Calculated properties

the transition state for diffusion of N into the stepped Ru(10-15) surface, the most weakly bound atom of an adsorbed layer of 4.9 N atoms/nm² (5 per cell), with the others left on the surface, between its most stable site up to 2.15 Å deep and that 2.15 to 4.3 Å deep by rev-vdW-DF2 -> largest displacement of a host atom (in the cell, from all its N atoms together) 0.43 Å, strain energy of the host lattice (in the cell, from all its N atoms together) 2.43 eV
subsurface interstitial H under the Mo(100) surface, the most weakly bound atom of an adsorbed layer of 15.1 H atoms/nm² (12 per cell), with the others left on the surface, most stable site 2.15 to 4.3 Å deep by rev-vdW-DF2 -> largest displacement of a host atom (in the cell, from all its H atoms together) 0.35 Å, strain energy of the host lattice (in the cell, from all its H atoms together) 1.00 eV